Simulation summary

| Formula | System | Theory | Remark | Bulk-to-segregation-site energy difference for the solute, substitutional in bulk IrAl as reference (negative = exothermic segregation) [eV] |
|---|---|---|---|---|
| Al-site Co at the [1-10] symmetric tilt Σ3 (112) grain boundary in CsCl-type IrAl | replacing the most tightly squeezed aluminum atom, one solute atom for every 0.88 nm² | r2SCAN meta-GGA | not checked against measurements | 0.25 |